First-principles data

r2SCAN+D3(BJ) run on Hf2ZrPtSe7Te [Pm] finished: density = 7.369 g/cm^3, avg. NN distance r_NN = 2.622 Å, lattice parameter a = 6.418 Å, b-axis length = 3.772 Å, unit cell dimension c = 12.33 Å, lattice parameter β (conventional cell) = 91.47 °
DFT (r2SCAN) run on tetragonal Ca2SeF2 [I4/mmm, #139] finished: density = 3.746 g/cm^3, avg. NN distance r_NN = 2.485 Å, mean nearest-neighbour (NN) distance of selenium for a coordination number of 20 = 3.466 Å
DFT (PBEsol) run on tetragonal Rb2NiBr5 [I4mm, #107] finished: density = 4.011 g/cm^3, avg. NN distance r_NN = 2.654 Å, lattice parameter a = 7.429 Å, unit cell dimension c = 9.439 Å, average distance from the Rb site to its 10 nearest neighbors = 3.581 Å
DFT (PBEsol) run on LiInO2 [P3m1] finished: density = 5.414 g/cm^3, avg. NN distance r_NN = 1.999 Å, lattice parameter a = 3.222 Å, unit cell dimension c = 5.244 Å, average distance from the In site to its 6 nearest neighbors = 2.202 Å
DFT (r2SCAN) run on Pt2CuAl [Cmmm] finished: density = 14.46 g/cm^3, avg. NN distance r_NN = 2.642 Å, lattice parameter a = 5.607 Å, b-axis length = 6.916 Å, unit cell dimension c = 2.848 Å, smallest separation between any platinum atom and another atom = 2.642 Å
DFT (r2SCAN) run on monoclinic BaSr2LaO4 [Cm, #8] finished: density = 5.936 g/cm^3, avg. NN distance r_NN = 2.537 Å, lattice parameter a = 12.31 Å, b-axis length = 3.697 Å, unit cell dimension c = 6.443 Å, lattice parameter β (conventional cell) = 100.5 °
DFT (r2SCAN) run on rhombohedral NaIrSe2 [R3m, #160] finished: density = 7.421 g/cm^3, avg. NN distance r_NN = 2.648 Å, lattice parameter a = 3.805 Å, unit cell dimension c = 19.98 Å, average distance from the Na site to its 16 nearest neighbors = 3.521 Å
DFT (r2SCAN) run on tetragonal V4Nb3 [I4/mmm, #139] finished: density = 7.450 g/cm^3, avg. NN distance r_NN = 2.681 Å, lattice parameter a = 3.127 Å, unit cell dimension c = 22.00 Å, average distance from the V site to its 8 nearest neighbors = 2.698 Å
DFT (r2SCAN) run on trigonal TaTiN2 [P321, #150] finished: density = 9.767 g/cm^3, avg. NN distance r_NN = 2.049 Å, lattice parameter a = 5.137 Å, unit cell dimension c = 5.732 Å, first-shell ⟨d⟩ at the Ti site = 2.110 Å
rVV10 run on orthorhombic silver(I) iodide [Cmme, #67] finished: density = 5.591 g/cm^3, avg. NN distance r_NN = 2.704 Å, lattice parameter a = 5.991 Å, unit cell dimension c = 6.996 Å, average distance from the Ag site to its 4 nearest neighbors = 2.850 Å; vs experiment: AgI (wurtzite, P63mc): density = 5.73 g/cm³ (X-ray density)
DFT (PBEsol) run on orthorhombic Y4AgAu3Te2 [Imm2, #44] finished: density = 8.468 g/cm^3, avg. NN distance r_NN = 2.916 Å, lattice parameter a = 4.555 Å, b-axis length = 14.34 Å, unit cell dimension c = 7.865 Å, mean nearest-neighbour (NN) distance of silver for a coordination number of 3 = 2.600 Å
hybrid DFT (HSE06) run on orthorhombic La2Mn2O3Te2 [Immm, #71] finished: density = 6.331 g/cm^3, avg. NN distance r_NN = 2.422 Å, lattice parameter a = 4.176 Å, unit cell dimension c = 20.78 Å, average distance from the Te site to its 4 nearest neighbors = 2.982 Å
hybrid DFT (HSE06) run on hexagonal BaCdSe2 [P6_3/mmc, #194] finished: density = 5.881 g/cm^3, avg. NN distance r_NN = 2.991 Å, lattice parameter a = 4.321 Å, unit cell dimension c = 14.24 Å, average distance from the Cd site to its 6 nearest neighbors = 2.909 Å
DFT (PBEsol) run on MgBeGe2AsP3 [P1] finished: density = 3.574 g/cm^3, avg. NN distance r_NN = 2.276 Å, lattice parameter a = 5.438 Å, b-axis length = 5.475 Å, unit cell dimension c = 6.610 Å, mean nearest-neighbour (NN) distance of phosphorus for a coordination number of 4 = 2.340 Å
DFT (r2SCAN) run on ScAsS2 [C2/c] finished: density = 3.456 g/cm^3, avg. NN distance r_NN = 2.509 Å, lattice parameter a = 15.82 Å, b-axis length = 3.628 Å, unit cell dimension c = 6.217 Å, lattice parameter β (conventional cell) = 97.68 °
hybrid DFT (HSE06) run on rhombohedral RbMgZnBO3Br2 [R3, #146] finished: density = 3.014 g/cm^3, avg. NN distance r_NN = 1.974 Å, lattice parameter a = 4.991 Å, unit cell dimension c = 30.18 Å, average distance from the Rb site to its 6 nearest neighbors = 3.428 Å
DFT (r2SCAN) run on cubic RuCuGaAl [F-43m, #216] finished: density = 8.219 g/cm^3, avg. NN distance r_NN = 2.579 Å, lattice parameter a = 5.955 Å, average distance from the Cu site to its 8 nearest neighbors = 2.579 Å
DFT (r2SCAN) run on LuScHf2Ge8 [Cm] finished: density = 8.691 g/cm^3, avg. NN distance r_NN = 2.667 Å, lattice parameter a = 7.668 Å, b-axis length = 7.530 Å, unit cell dimension c = 7.898 Å, lattice parameter β (conventional cell) = 104.0 °
DFT (r2SCAN) run on rhombohedral GaAl3NAs3 [R3m, #160] finished: density = 4.075 g/cm^3, avg. NN distance r_NN = 2.250 Å, lattice parameter a = 3.836 Å, unit cell dimension c = 37.36 Å, average distance from the N site to its 4 nearest neighbors = 2.174 Å
DFT (r2SCAN) run on Cu2InCoSe4 [I-42m] finished: density = 5.707 g/cm^3, avg. NN distance r_NN = 2.411 Å, lattice parameter a = 5.640 Å, unit cell dimension c = 11.28 Å, average distance from the Co site to its 4 nearest neighbors = 2.376 Å
DFT (r2SCAN) run on tetragonal YMo5 [P4/mmm, #123] finished: density = 9.043 g/cm^3, avg. NN distance r_NN = 2.761 Å, lattice parameter a = 3.191 Å, unit cell dimension c = 10.26 Å, average distance from the Y site to its 14 nearest neighbors = 3.173 Å
r2SCAN+rVV10 run on trigonal HfZrS3Te [P3m1, #156] finished: density = 5.510 g/cm^3, avg. NN distance r_NN = 2.609 Å, lattice parameter a = 3.721 Å, unit cell dimension c = 12.40 Å, average distance from the Zr site to its 3 nearest neighbors = 2.533 Å
DFT (r2SCAN) run on orthorhombic Cs2PtF2Br2 [Pmm2, #25] finished: density = 4.913 g/cm^3, avg. NN distance r_NN = 2.450 Å, lattice parameter a = 4.350 Å, b-axis length = 7.172 Å, unit cell dimension c = 7.136 Å, first-shell ⟨d⟩ at the F site = 2.040 Å
DFT (r2SCAN) run on SrAgLiGe2 [I-4m2] finished: density = 5.458 g/cm^3, avg. NN distance r_NN = 2.708 Å, lattice parameter a = 4.391 Å, unit cell dimension c = 10.97 Å, average distance from the Li site to its 4 nearest neighbors = 2.676 Å